Simulation summary

MgPd4Pt in Cmmm was studied in r2SCAN, where its permittivity at 633 nm (ε1) equals -13 and its permittivity at 633 nm (ε2) equals 20.

Within r2SCAN, monoclinic ScPt2Si3 in No. 12 is found to have a reflectance (450 nm) of 49 %, a reflectance (550 nm) of 49 %, a reflectance (633 nm) of 50 % and a reflectance (650 nm) of 51 %.